{"compound": "Sn2Hg2Ag4Se3S5", "space_group": "P1", "method": "SevenNet-0 (machine-learned potential)", "shear modulus (Hill average) [GPa]": 8.94, "Young's modulus (Hill average) [GPa]": 25.12, "highest zone-centre vibration of the computed cell [cm⁻¹]": 303.2, "energy of mixing from Ag2HgSnSe4 and Ag2HgSnS4 in the Pmn21 structure [meV/atom]": 1.079, "Poisson's ratio (Hill average)": 0.405, "longitudinal speed of sound in a polycrystal [km/s]": 3.151}